GGA-PBEsol predicts that MnFe2Ni8 (C2/m) (+3.6% uniaxial strain along [100]) has a magnetic moment of 1.21 μB/atom.
mBJ gives AlIn2P3 (Cm) an electron effective mass of 0.33 m_e.
PET-OMat-S (machine-learned potential) predicts that CrPd2Ag (P4/mmm) has a volume of 15.6 Å³/atom.
TASK predicts that Mg3Hg2SeTe4 (R3m) (-1% biaxial strain in the (0001) plane) has a calculated smallest direct gap of 1.245 eV.